Computed values

At the DFT (r2SCAN) level, CuBiO2 [R-3m, no. 166] shows a ΔEf of -0.88 eV atom⁻¹.